PBEsol at r²SCAN's lattice predicts that Cl on O's site next to interstitial O in alpha-Al2O3 (R-3c) (charge +1, C1 symmetry) (remark: the structure may be metastable in r2SCAN) has a d(O–O) at the defect of 1.416 Å.

B2GP-PLYP-D3(BJ)//ωB97X-D3(BJ) gives the InH2 + NH2 dissociation channel of the isolated InH2(NH2) molecule (remark: not checked against measurements) a D_0 of 3.28 eV.

HSE06 on r²SCAN geometries predicts that an O atom (neighbours Zn at 1.98 Å (which has 4 O), In at 2.12 Å (6 O), In at 2.14 Å (3 O); 3.44 Å from the defect) at an O vacancy holding one H (charge 0; as H on metal; the missing O was bonded to 2 In and 1 Ga; nearest metals Ga at 1.6 Å, In at 1.8 Å, In at 3.2 Å, Ga at 3.2 Å and Zn at 3.5 Å) in amorphous In-Ga-Zn-O (In:Ga:Zn = 2:1:2) (remark: not checked against measurements; a learned potential made the glass; this form is never the stable one in HSE06) has a ¹⁷O a_iso of -39.0 MHz, a ¹⁷O HFC tensor principal value of least magnitude of -23.1 MHz, a ¹⁷O hyperfine coupling Ayy (intermediate-magnitude principal value) of -23.6 MHz and a largest-magnitude ¹⁷O A-tensor principal component of -70.3 MHz.

DFT (r2SCAN) gives V_Ga-mediated Ti_Ga diffusion in cubic GaAs (path: the lowest for long-range travel, charge -2) (remark: a rival form or path lies close; this method missed its lab check) a migration volume (positive if pressure raises the barrier) of 1.8 Å³, a dE_m/dε for in-plane biaxial strain, (001) plane (ε > 0 in tension, min. over orientations) of -44 meV/%, a strain derivative of the migration barrier for biaxial strain in the (001) plane (tensile positive), maximum over orientations of 37 meV/%, a minimum strain derivative of the migration barrier over orientations, uniaxial stress along [110] (tensile strain positive) of -39 meV/% and a highest change in migration barrier per unit tensile strain over all orientations, uniaxial stress along [110] of 31 meV/%.

DFT (LDA) predicts that rutile TiO2 with 2 Ti replaced by Sb and 2 O by N in a supercell of 8 formula units (most stable configuration found, fully relaxed cell, orthorhombic Imm2, parent rutile axes with a ≤ b) (remark: the same calculation in PBEsol on the r2SCAN+rVV10 structure missed its lab check) has an aa component of the electronic dielectric tensor of 7.03, a bb component of the electronic dielectric tensor of 7.03 and an ε∞ along c of 8.24.

harmonic transition-state theory on r²SCAN+rVV10//rev-vdW-DF2 gives CH3CO(ads) → CH3(ads) + CO(ads) on Ru(0001) (remark: the same calculation in rev-vdW-DF2 missed its lab check on barriers) a base-10 logarithm of the forward reaction rate constant in s⁻¹ at 200 °C of 4.1, a base-10 logarithm of the forward reaction rate constant in s⁻¹ at 300 °C of 5.5, a base-10 logarithm of the forward reaction rate constant in s⁻¹ at 400 °C of 6.6 and a log10 of the site-normalized backward rate constant in s⁻¹ at unit coverages, 300 °C of -2.5.

RPBE//r²SCAN+rVV10 gives the reaction O-SiMe2(NMe2)* + H → O-SiMe(NMe2)(CH2)* + H2 (hydrogen abstraction by a radical; following O-H* + SiMe2(NMe2)2 → O-SiMe2(NMe2)* + HNMe2; the grafted Si is bonded to one O of the surface) on silanol-terminated SiO2(101) in the α-cristobalite structure, αOH = 4.9 OH/nm² (single silanols only) (A = 1.63 nm² per surface cell) (remark: not checked against measurements) a reactant adsorption energy (negative if bound) of 0.08 eV, a ΔE_rxn from the separated reactants to the separated products of -0.13 eV, an E(adsorbed products) − E(separated reactants), before desorption of -0.08 eV and an energy required to desorb the gaseous product of -0.05 eV.

r²SCAN-D4//ωB97X-D3(BJ) gives the gas-phase dissociation Hdmae → (CH3)2NCHCH2OH + H (parent molecule: 2-dimethylaminoethanol) (remark: not checked against measurements) a D_0 of 3.65 eV.

scalar-relativistic ωB97M-V predicts that a two-atom system of uncharged Hg and Pb in free space (lowest-energy electronic solution found, vs. two non-interacting atoms) (remark: not checked against measurements) has a potential energy of interaction with the atoms 1 Å apart of 416.4 eV and a potential energy of interaction with the atoms 1.1 Å apart of 269.2 eV.

RPBE on r²SCAN geometries predicts that a neutral Ti vacancy in tetragonal Ti2N (P4_2/mnm, no. 136) (Δμi ≤ 0 and vacancy E_f ≥ 0 as the only bounds on the rich limits, no limits from other compounds) (remark: not checked against measurements) has a formation energy in the Ti-rich limit of 3.46 eV and a formation energy in the N-rich limit of 1.69 eV.

DFT (r2SCAN) predicts that an O atom (neighbours Ga at 1.84 Å (which has 4 O), Zn at 1.92 Å (2 O), Zn at 2.08 Å (5 O), Zn at 2.18 Å (4 O); 3.16 Å from the defect) at an O vacancy holding two H (charge 0; as two H on metals; the missing O was bonded to 1 In and 2 Zn; nearest metals Zn at 2.2 Å, In at 2.2 Å, Zn at 2.4 Å, In at 2.9 Å and Zn at 3.2 Å) in amorphous In-Ga-Zn-O (In:Ga:Zn = 2:1:3) (remark: such values missed their lab check; a learned potential made the glass) has a ¹⁷O QCC (C_Q) of 3.33 MHz and a ηQ of 0.28.

HSE06-D3(BJ) on r²SCAN+rVV10 geometries predicts that one Kr atom on free-standing monolayer h-BN with a six-atom hole (one ring) whose 6 rim atoms each carry one H (at the vdW adsorption minimum) has a theoretical E_LUMO − E_HOMO at Γ (72 sheet atoms per periodic cell) of 5.67 eV.